First-principles data

r2SCAN+D4 gives tetragonal Lu<sub>3</sub>SeS (P4/nmm, No. 129) (remark: the magnetic order is undecided) a net magnetic moment of 0.07 μB/atom.
r2SCAN+rVV10 gives orthorhombic Li<sub>2</sub>ZnGeSe<sub>2</sub>S<sub>2</sub> (Pmn2<sub>1</sub>, No. 31) a bulk modulus of 43 GPa.
r2SCAN meta-GGA predicts that the (110) surface of NaAgTa2O6 (C2/m) has an ionization energy of 6.58 eV.
r2SCAN+rVV10 gives orthorhombic Ba<sub>3</sub>Ge<sub>2</sub>Se<sub>2</sub> (Amm2, No. 38) a density of 4.67 g/cm³, an energy above competing phases of 164 meV/atom and a cohesive energy of 4.36 eV/atom.
r2SCAN meta-GGA predicts that Li3In5O9 (Cm) has a density of 6.16 g/cm³, an energy above competing phases of 63 meV/atom and a cohesive energy of 4.35 eV/atom.
r2SCAN+rVV10 predicts that monoclinic Sc<sub>5</sub>Te<sub>4</sub>Se<sub>4</sub> (C2/m, No. 12) has a shear modulus of 21 GPa and a Young's modulus of 54 GPa.
r2SCAN+U predicts that rutile titanium dioxide has a bulk modulus of 235 GPa. Experimentally, TiO2 (P42/mnm) has a bulk modulus of 216 GPa (rutile, 298 K).
r2SCAN meta-GGA gives Pr3IrTe2 (C2/m) a shear modulus of 28 GPa and a Young's modulus of 72 GPa.
r2SCAN+rVV10 gives the (010) orthorhombic Nb<sub>6</sub>I<sub>13</sub>F surface (Cmc2<sub>1</sub>, No. 36) a surface energy of 0.13 J/m2.
r2SCAN meta-GGA gives interstitial H in HfNbMoN3 (R3) a binding energy of one added H atom of -1.04 eV, a volume that one added H atom takes up of 2.6 Å³ and a change of the cell's net moment with one H atom added of 0.00 μB.
r2SCAN meta-GGA gives tetragonal Cd<sub>4</sub>SeS<sub>3</sub> (I4/mmm, No. 139) a volume of 21.0 Å³/atom.
r2SCAN meta-GGA predicts that V5B12 (C2/m) has a shear modulus of 254 GPa and a Young's modulus of 588 GPa.
r2SCAN meta-GGA gives monoclinic Ca<sub>2</sub>TiSnO<sub>6</sub> (P2<sub>1</sub>/c, No. 14) a calculated band gap of 3.72 eV.
r2SCAN meta-GGA predicts that La47Ni15ZnC (Cm) (remark: the magnetic order is undecided) has a net magnetic moment of 0.06 μB/atom.
r2SCAN meta-GGA gives trigonal Ta<sub>8</sub>Hg<sub>2</sub>Zn<sub>2</sub>C<sub>7</sub> (P-3m1, No. 164) an energy above competing phases of 43 meV/atom and a states at Fermi level of 0.27 per eV per atom.
r2SCAN+rVV10 predicts that tetragonal MgCd<sub>2</sub>ZnTe<sub>4</sub> (I-42m, No. 121) has a bulk modulus of 44 GPa.
r2SCAN meta-GGA gives Hf8C3N4 (C2/m) a density of 13.22 g/cm³, an energy above competing phases of 24 meV/atom, a cohesive energy of 7.75 eV/atom and a states at Fermi level of 0.18 per eV per atom.
r2SCAN meta-GGA gives orthorhombic SmMgSi (Pnma, No. 62) an energy of the cheapest swap of two unlike atoms of 1.68 eV.
r2SCAN meta-GGA predicts that tetragonal VMnAu<sub>2</sub> (P4mm, No. 99) (remark: with spin-orbit coupling) has an energy above competing phases of 55 meV/atom.
r2SCAN meta-GGA predicts that rhombohedral KZr<sub>2</sub>TiN<sub>4</sub> (R-3m, No. 166) has a formation energy of -1.56 eV/atom.
r2SCAN meta-GGA gives cubic Laves phase lanthanum dialuminide (Fd-3m, No. 227) a spin polarisation of the current, negative for the minority spin of 0.00 %, a lowest plasma frequency of any direction of 3.84 eV, a highest plasma frequency of any direction of 3.84 eV, a resistivity times mean free path of 16.0 10⁻¹⁶ Ω m², a resistivity times mean free path, along the best axis of 16.0 10⁻¹⁶ Ω m² and a resistivity times mean free path, along the worst axis of 16.0 10⁻¹⁶ Ω m².
r2SCAN meta-GGA predicts that orthorhombic Ta<sub>4</sub>V<sub>3</sub>WSi<sub>16</sub> (P222, No. 16) has a density of 7.60 g/cm³, an energy above competing phases of 69 meV/atom and a states at Fermi level of 0.28 per eV per atom.
HSE06+D3 predicts that N-phase sodium niobate has a net magnetic moment of 0.00 μB/atom.
r2SCAN+rVV10, without spin-orbit coupling, averaged at 300 K, over all directions predicts that tetragonal MgCdTe<sub>2</sub> (I-42d, No. 122) has a mean hole mass of 0.77 mₑ.